Computed values

At the DFT-PBE level, ordered SnSe₁.₂₅S₀.₇₅ (Cm, no. 8) (+1% strain along the [100] axis, no transverse cell relaxation) shows a theoretical electronic band gap of 0.4 eV. According to DFT-HSE06, TiSiO₄ (titanium orthosilicate) (Cmmm, no. 65) has a theoretical electronic band gap of 2.7 eV. At the HSE06@PBE level, Zn₄SSe₂Te (I4̄, no. 82) (under uniaxial strain of +0.75% in the [100] direction) shows a theoretical electronic band gap of 2.0 eV. At the DFT-PBEsol level, Mn₃IrN (Pm3̄m, no. 221) (+1% biaxial (001) strain at constant perpendicular cell length) (remark: doubtful) shows a theoretical electronic band gap of 0.0 eV.